Computed values

1. hexagonal Gd2O2S in P-3m1, (10-11) surface, 8.9 Å film: r²SCAN magnetic moment 2.8 μ_B/atom